Simulation summary

## I-transfer step from adsorbed CH3I to the Mo(111) surface, CH3I* → CH3* + I*
optB88-vdW//rev-vdW-DF2 results
remark: not checked against measurements
reaction energy at infinite separation of the adsorbed species: -2.17 eV

## isolated neutral C–Cl atom pair, lowest state identified, spin-unrestricted SCF
scalar-relativistic r2SCAN results
Nα − Nβ at R = 1.4 Å: 1

## β-Si3N4, cadmium substituting for silicon (Cd_Si), μ_tot(q = 0) = 2 μB, μ_tot(q = -1) = 1 μB
DD-r2SCAN results
remark: the spin is unsure; from an extrapolated curve; such barriers missed their lab check, and real ones can be far lower
classical barrier for hole capture at charge state -1 (configuration-coordinate diagram): 0.19 eV

## gas-phase reaction Ru(dmbd)(CO)3 → Ru(CO)3 + dmbd, dmbd: 2,3-dimethylbutadiene
a collision-limit estimate on PBE0-D3(BJ) with Lindemann falloff results
remark: not checked against measurements
log10 of the upper limit to the rate constant in s⁻¹ at 300 °C in 100 Pa of N2: -4.9

## gaseous AsH(CF3)⁻, singlet, anion of: hydrido(trifluoromethyl)arsenic
ωB97X-D3(BJ) results
net atomic charge of arsenic in the Hirshfeld scheme: -0.52 e
net atomic charge of hydrogen in the Hirshfeld scheme: -0.08 e
Hirshfeld partial charge of the trifluoromethyl (CF₃) ligand: -0.39 e

## YSi in Cmcm
DFT (r2SCAN) results
remark: not checked against measurements; uses lower magnetic states in which it wasn't relaxed
E_f(Schottky) per formula unit, defects at infinite separation: 4.16 eV
antisite defect pair formation energy in the dilute limit, without binding energy: 7.46 eV
EFP(Y) for a non-interacting vacancy and interstitial: 8.64 eV
EFP(Si) for a non-interacting vacancy and interstitial: 5.26 eV

## LaPtGa in Pnma, r2SCAN structure, axes b < a < c
hybrid DFT (HSE06) results
(ρ₀λ)_a, constant mean free path: 23.5 ×10⁻¹⁶ Ω m²
ρλ along the b axis at constant λ: 20.3 ×10⁻¹⁶ Ω m²
ρ₀λ product along c (constant mean free path approximation): 27.5 ×10⁻¹⁶ Ω m²
ρλ (constant λ, from direction-averaged σ): 23.4 ×10⁻¹⁶ Ω m²

## product complex of the gas-phase reaction Ti(N(CH3)2)4 + cyclo[NHSiH2NHSiH2] → Ti(cyclo[NSiH2NHSiH2])(N(CH3)2)3 + HN(CH3)2, singlet; second reactant: a molecular model of a silazane ring of two Si; surface modeled: silicon nitride
ωB97X-D3(BJ) results
hydrogen–nitrogen distance for the bond that the reaction forms: 1.02 Å
Mayer bond order (MBO) of the H–N bond created during the reaction: 0.91

## decomposition of adsorbed cyclic CH(SiI2)CHCHCHCH to adsorbed cyclopentadienyl and adsorbed SiI2 on the silicon-terminated (011) surface of IrSi (axes ordered b < a < c)
RPBE//rev-vdW-DF2 results
forward barrier Ea,fwd, referenced to the adsorbed reactant: 0.56 eV

## beta-Ga2O3 in C2/m, nickel substituting for gallium (Ni_Ga), most favourable atomic arrangement for each defect charge
hybrid DFT (HSE06) results
remark: the supercell may bias an open shell's anisotropy; not checked against measurements
slope of the defect formation energy versus biaxial strain in the (001) plane (tensile positive) for charge state 0: 47 meV/%
strain derivative of the defect formation energy under uniaxial tension along [100], charge state 0: 34 meV/%

## Ni substituting for Al at the Σ7 (321)[-111] symmetric tilt grain boundary in CsCl-type NiAl, antisite coverage of 1 atom per 0.92 nm²
RPBE results
remark: not checked against measurements
change in interfacial cohesion per antisite atom from the Rice-Wang thermodynamic model (negative = embrittling), antisite atom relaxed to its most stable site on either fracture surface: 0.53 eV

## Σ3 (110) twist grain boundary in diamond-cubic C
DFT (r2SCAN) results
remark: not checked against measurements
W_sep: 6.31 J/m2

## gaseous Zn(tBu)2, name: bis(tert-butyl)zinc
PBE0-D3(BJ)//ωB97X-D3(BJ) results
remark: not checked against measurements; the ion is at best metastable
adiabatic electron affinity Eea: -0.17 eV
anion vertical electron detachment energy (VEDE): 0.46 eV

## aqueous conversion of [Hf(OH)2(H2O)6]²⁺ (dodecahedral, singlet) to [Hf(OH)2(H2O)5]²⁺ (capped trigonal prismatic, singlet), mass-balanced with liquid-phase water
ωB97M-V/SMD//B3LYP-D4 with 12 explicit outer waters and a learned potential's vibrations results
remark: not checked against measurements; unsure by about 10 kJ/mol
Gibbs energy change under standard-state conditions at 25 °C: 2.0 kJ/mol

## Pt8In2As in P4/mmm, r2SCAN-relaxed structure
PBEsol + Boltzmann transport with a constant mean free path results
remark: the same calculation in r2SCAN missed its lab check
apparent Hall density at T = 295 K based on the magnitude of the average RH: 0.840 ×10²² cm⁻³
μ_Hall/ℓ (T = 295 K, MFP ℓ in nm): 3.49 cm²/Vs

## clean Ge(001)-2×1 with −3.0% in-plane biaxial strain, neutral C atom on Ge's site, in-plane supercell area 1.20 nm²
r2SCAN+rVV10 results
remark: this method missed its lab check; includes a rearrangement of the surface
energy of the atom in the second layer relative to the ninth layer: -0.34 eV

## gas-phase dissociative electron attachment e⁻ + La(vinyl)Cl2 → La(vinyl)Cl⁻ (rearranged) + Cl
ωB97M-V//ωB97X-D3(BJ) results
remark: not checked against measurements
thermodynamic threshold energy at 0 K: 4.65 eV

## hydrogenated amorphous silicon carbide (a-SiC:H, 42 at.% H, Si40C44H60 cell), reaction Si-CH3 + HF → Si-F + CH4 of one molecule with one Si-CH3 bond, attack at Si in 4-fold C coordination, breaking a typical 1.86 Å bond to C, which has 3 H and 1 Si nearest neighbors and bond angles of 107°, 113° and 114° with that bond
rev-vdW-DF2 on r2SCAN+rVV10 geometries results
remark: not checked against measurements; the glass is a bond-switching model
initial-state energy (molecule next to the bond) referenced to the free gas and the bare glass: 0.04 eV

## amorphous gallium zinc oxide with an atomic Ga:Zn ratio of 5:1, O atom (bonded to 3 Ga and 1 Zn; 2.75 Å from the defect) at an O vacancy (charge 0; the missing O was bonded to 2 Ga and 2 Zn; nearest metals Ga at 1.5 Å, Ga at 1.7 Å, Zn at 2.5 Å, Zn at 2.6 Å and Ga at 3.3 Å)
LAK on r2SCAN geometries results
remark: such values missed their lab check; a learned potential made the glass; the sign means little, as η is near 1
¹⁷O NMR quadrupolar coupling parameter C_Q: 2.32 MHz

## isolated neutral Sr–In atom pair, lowest electronic state found, interaction energy divided by the bare nuclear Coulomb repulsion
scalar-relativistic r2SCAN results
remark: not checked against measurements
Coulomb screening factor for atoms 2.2 Å apart: 0.000220
Coulomb screening factor for atoms 2.4 Å apart: 8.34e-05
Coulomb screening factor for atoms 2.6 Å apart: 2.32e-06
Coulomb screening factor for atoms 2.8 Å apart: -4.01e-05

## B-Nb2O5, magnesium interstitial (Mg_i), growth conditions chosen to minimise the dopant's formation energy, Mg chemical potential -3.52 eV referenced to the element
r2SCAN with HSE06 band edges results
remark: a lower state may be missing; not checked against measurements
ΔEf(q = +2) with the Fermi energy at the VBM: -5.86 eV
ΔEf(q = +1) with the Fermi energy at the VBM: -2.12 eV
formation energy (EF = Eg/2): -1.80 eV

## cluster of 3 Au atoms on a MoS2 monolayer, most stable three-dimensional or standing geometry
r2SCAN+rVV10 results
minimum Au–Au distance within the cluster: 2.58 Å
shortest distance to a surface S atom: 2.30 Å
net atomic charge summed over the cluster, Bader method: 0.05 e
net spin magnetisation of the cluster by Hirshfeld partitioning: 0.5 Bohr magnetons
cluster adhesion energy referenced to the unrelaxed gas-phase cluster in its supported shape (positive means bound): 2.32 eV

## Si-terminated fluorite CoSi2(111) / 4 atomic planes of bcc W(110) / Si-terminated fluorite CoSi2(111) junction, layers given from bottom to top, coincidence supercell of 8:15:8 surface cells, strain ≤ 3.4%, close-packed directions rotated by 5° then 5° from one crystal to the next, both leads in the same orientation
DFT (r2SCAN) results
remark: an idealized interface
areal net Bader charge density of the lower CoSi2 slab: -1.9 e/nm²
Bader charge per area on the W (positive = electron loss): 3.8 e/nm²
net Bader charge per unit area on the top CoSi2: -1.9 e/nm²

## the reaction MoF6* + H* → MoF5* + HF* on Si-terminated tetragonal MoSi2(112)
optB88-vdW//rev-vdW-DF2 results
remark: this method puts whole depositions too far uphill
reaction energy at infinite separation of the adsorbed species: 0.91 eV

## gas-phase dissociative electron attachment e⁻ + InMe2(NHMe) → InMe2⁻ + NHMe
B2GP-PLYP-D3(BJ)//ωB97X-D3(BJ) results
remark: not checked against measurements
thermodynamic threshold energy at 0 K: 1.71 eV

## gas-phase reaction Si2H6 + NH3 → SiH2(SiH3)(NH2) + H2
transition-state theory on ωB97M-V//PBE0-D3(BJ) results
remark: not checked against measurements; the barrier from the reactants' complex may be much higher
log10 of the pseudo-first-order rate constant in s⁻¹ at 100 Pa of co-reactant and 200 °C: -14.8
log10 of the pseudo-first-order rate constant in s⁻¹ at 100 Pa of co-reactant and 300 °C: -11.6
log10 of the pseudo-first-order rate constant in s⁻¹ at 100 Pa of co-reactant and 400 °C: -9.4

## wurtzite-type GaN with dysprosium substituted on 4.17% of the cation sites, 0 GPa, Ga46Dy2N48 quasirandom supercell, single configuration
hybrid DFT (HSE06) results
remark: not checked against measurements
thickness-extensional coupling factor squared, k_t²: 2.1 %

## F-43m SiGe containing 7.3×10²⁰ cm⁻³ of Bi_Ge defects (3.12% of Ge sites), neutral dopants arranged periodically in an ordered alloy, fixed undoped r2SCAN cell, without spin-orbit interaction
TASK on r2SCAN geometries results
remark: not checked against measurements
theoretical EC − EV of the undoped host: 1.105 eV

## wurtzite AlN with Er on 41.7% of the cation sites, stress-free, one quasi-random Al28Er20N48 cell, uniform polarization reversal through the layered hexagonal structure
DFT (r2SCAN) results
remark: not checked against measurements
activation barrier for ferroelectric switching: 162.8 meV per formula unit
relative energy of the reversed state (initial state = 0, dopants not redistributed): -7.0 meV per formula unit
c-axis spontaneous polarization, half the polarization change on switching: 101.6 μC/cm2

## amorphous In-Ga-Zn oxide (In:Ga:Zn = 4:1:1), O atom (bonded to 4 In at 2.08 to 2.52 Å), defect-free, quenched sample 2
r2SCAN with semicore states results
remark: such values missed their lab check; a learned potential made the glass
¹⁷O NMR quadrupolar coupling parameter C_Q: 3.12 MHz

## In2O3 (bixbyite), (111) surface, no adsorbates, top In atom (originally bonded to 5 O) carrying 3 Cl and 2 CH3CN (the surface has 3 H on its O atoms), 1.78 nm² slab cell
r2SCAN+rVV10 results
remark: a state may be metastable
Bader charge q of the indium atom: 1.87 e
total Bader charge of the ligands: -1.79 e
outward relaxation of the In atom: 2.66 Å
shortest bond length between the In atom and the surface: 2.16 Å
number of remaining In–surface bonds: 1

## SiC in F-43m, slip by 1/2[1-10] on (111), shuffle-type slip, 10×10²⁰ h⁺/cm³ of free carriers
PBEsol on r2SCAN geometries results
remark: not checked against measurements
unstable stacking energy, atoms relaxed only perpendicular to the fault plane: 3634 mJ/m²